Calculated properties

SnC2O4 (C2/c), -1% biaxial strain in the (001) plane by rev-vdW-DF2 (remark: doubtful) → hole mass (harmonic mean over directions) 1.372 m_e
tetragonal tungsten trioxide (P$\bar{4}$2$_{1}$m, No. 113), -2.4% uniaxial strain along [001], other dimensions held by DFT-HSE06 (remark: doubtful) → hole mass (harmonic mean over directions) 1.602 m_e
Mg2TaN3 (C2/c), +1.5% uniaxial strain along [010] by DFT-r2SCAN → hole mass (harmonic mean over directions) 0.608 m_e, energy relative to the unstrained cell 0.975 meV/atom, uniaxial stress, positive in tension 1.838 GPa
hcp argon (P6$_{3}$/mmc, No. 194), at 1 GPa by r²SCAN+D3(BJ) (remark: doubtful: two programs disagree under rVV10) → hole mass (harmonic mean over directions) 2.293 m_e
LiZn2ScO4 (Ama2) by DFT-r2SCAN (remark: doubtful) → hole mass (harmonic mean over directions) 3.695 m_e
trigonal AlInO6W (#163), +2.4% equibiaxial strain in (11-20), other strain components zero by DFT-PBEsol (remark: doubtful) → hole mass (harmonic mean over directions) 2.020 m_e
tetragonal InAl$_{4}$As$_{4}$Sb (I$\bar{4}$m2, No. 119), on the lattice of GaAl4As4Sb by SCAN → hole mass (harmonic mean over directions) 0.227 m_e
YSc4N5 (R-3m) by DFT-r2SCAN → hole mass (harmonic mean over directions) 0.388 m_e
tetragonal CsMg$_{4}$Bi$_{3}$ (P4/mmm, No. 123) by DFT (LDA) → hole mass (harmonic mean over directions) 0.780 m_e
Mg6SnO8 (Fm-3m), +1.5% biaxial strain in the (001) plane, other dimensions held by DFT-PBEsol (remark: doubtful) → hole mass (harmonic mean over directions) 1.576 m_e
orthorhombic C$_{4}$H$_{10}$N$_{2}$O$_{2}$ (Pnma, No. 62), -0.8% biaxial strain in the (100) plane by rVV10 → hole mass (harmonic mean over directions) 3.170 m_e, energy relative to the unstrained cell 0.155 meV/atom, mean in-plane stress, positive in tension -0.325 GPa
orthorhombic Ba$_{4}$AgAuO$_{6}$ (Cmcm, No. 63), at 20 GPa by DFT-r2SCAN → hole mass (harmonic mean over directions) 0.608 m_e